Calculated properties

When the reaction O-H* + SiMe2(OMe)2 → O-SiMe2(OMe)* + MeOH (first ligand exchange) on (101) surface of α-cristobalite SiO2 with 4.9 Q³ silanols per nm² (computational cell spanning 1.63 nm^2) is calculated with r2SCAN+rVV10, the ε_HOMO of the starting slab relative to the vacuum level is -8.31 eV, the lowest unoccupied energy level of the starting slab with respect to vacuum is -1.60 eV and the change in the supercell dipole moment along the outward surface normal from the pre-reaction surface to the TS is 0.88 e Å.